| compound | symmetry | case | method | result | measured |
|---|---|---|---|---|---|
| CrCoAsO6 | P42nm | - | DFT (PBE) | calculated band gap 0.00 eV | - |
| OsScMg2O6 | C2/m | - | r2SCAN meta-GGA | largest atomic moment 1.38 μB; magnetisation 0.00 T; lead of parallel spins over the best other order -41 meV per magnetic atom | - |
| RuBaCl6 | R-3m | - | r2SCAN+rVV10 | volume 25.0 Å³/atom | - |
| TcVI6 | P31m | - | r2SCAN+rVV10 | largest atomic moment 2.24 μB; magnetisation 0.00 T; lead of parallel spins over the best other order -97 meV per magnetic atom | - |
| Sc2O3 | R-3c | - | DFT (PBE) | magnetic moment 0.00 μB/atom | - |
| Rb2NbCl4F2 | C2/m | - | r2SCAN+rVV10 | magnetic moment 0.00 μB/atom | - |
| AlBe4Cu | F-43m | - | r2SCAN meta-GGA | density 3.70 g/cm³; cohesive energy 3.87 eV/atom; states at Fermi level 0.12 per eV per atom | - |
| InAuCs2I6 | I4/mmm | - | HSE06 hybrid DFT | calculated least direct gap 1.26 eV | - |
| CrMnTl2Cl6 | I4/mmm | - | r2SCAN+rVV10 | volume 24.4 Å³/atom | - |
| MnBiTe2I | C2/m | - | r2SCAN+rVV10 | formation energy -0.47 eV/atom | - |
| Lu4Yb3O9 | C2/m | - | HSE06 hybrid DFT | volume 13.8 Å³/atom | - |
| ScTa3N3 | P63mc | no spin | r2SCAN meta-GGA | formation energy -1.41 eV/atom | - |
| MnCr4VS8 | P2/m | - | r2SCAN meta-GGA | volume 17.2 Å³/atom | - |
| CrBaSe3 | P21/c | - | r2SCAN+rVV10 | volume 27.6 Å³/atom | - |
| ZnRbSb | P4/nmm | - | r2SCAN+rVV10 | volume 30.3 Å³/atom | - |
| Ba2FeUO6 | Fm-3m | - | r2SCAN+U | calculated least direct gap 2.86 eV | - |
| K2NiF4-type CrSr2O4 | - | - | PBE+U | electronic permittivity 6.00; lowest optical vibration at Γ 113 cm⁻¹; highest vibration at Γ, with the longitudinal shift 738 cm⁻¹ | - |
| CaAgBi | P63mc | - | DFT (PBE) | volume 27.2 Å³/atom | - |
| Pb4SiO4Br4 | P21/c | - | r2SCAN+rVV10 | formation energy -1.64 eV/atom | - |
| KHP2O6 | P1 | - | r2SCAN meta-GGA | magnetic moment 0.00 μB/atom | - |
| SrBiO2Br | P4/mmm | - | r2SCAN+rVV10 | formation energy -2.10 eV/atom | - |
| P2-type Mg2K2TeO6 | - | - | r2SCAN+rVV10 | volume 13.4 Å³/atom | - |
| FeGeO3Br | R-3 | - | r2SCAN+rVV10 | density 3.74 g/cm³; energy above competing phases 102 meV/atom; cohesive energy 4.65 eV/atom | - |
| PtAuZn2 | P4/mmm | - | DFT (PBE) | volume 15.4 Å³/atom | - |
| AuLiF4 | C2/c | - | DD-r2SCANH with spin-orbit coupling | calculated band gap 6.76 eV | - |
| ZnMnP | P4/nmm | - | r2SCAN+rVV10 | largest atomic moment 2.90 μB; magnetisation 0.00 T; size of the spin polarisation at Fermi level 0.0 %; lead of parallel spins over the best other order -30.6 meV per magnetic atom | - |
| chalcopyrite GaLiTe2 | - | - | r2SCAN+rVV10 | density 4.67 g/cm³; energy above competing phases -20 meV/atom; cohesive energy 3.13 eV/atom | - |
| YLuCl3 | C2/m | - | HSEsol | formation energy -2.04 eV/atom | - |
| monoclinic ScKRb2F6 | - | - | HSE06 hybrid DFT | formation energy -3.45 eV/atom | - |
| Sr2SiS4 | P21/m | - | r2SCANh | magnetic moment 0.00 μB/atom | - |
| Os5Ta2SiB | Pmc21 | - | DFT (PBE) | volume 14.0 Å³/atom | - |
| LuF3 | R-3c | - | r2SCAN+rVV10 | formation energy -4.32 eV/atom | LuF3 (orthorhombic, Pnma): formation enthalpy = -1680 kJ/mol (298 K) |